DFT results

EuNi₃Al₉ (R32, rhombohedral) by PBE+U → lattice constant a 7.316 angstrom, cell parameter along the c axis 27.95 angstrom
CoHfF6 (Fm-3m) by HSE06 → maximum site-projected spin moment 2.794 Bohr magnetons
Cd2Mg6S7Se (Cm) by PBEsol+D3(BJ) → directional harmonic mean hole mass ⟨1/mh*⟩⁻¹ 0.607 m_0
HfSiC₂ (P3m1, trigonal) by PBEsol (remark: doubtful) → conduction-band effective mass 0.60 m_0